{"formula": "BaSrAuIn", "sg": "Amm2, #38", "xc": "r2SCAN", "bare Drude plasma energy [eV]": 3.34, "smallest eigenvalue of the unscreened plasma frequency tensor [eV]": 2.14, "lowest plasmon excitation energy [eV]": 8.33, "localized surface plasmon resonance quality factor −ε1/ε2 at 633 nm": 0.59, "total solar absorptance of an opaque surface [%]": 44, "visible transmittance T_vis at a film thickness of 10 nm [%]": 49}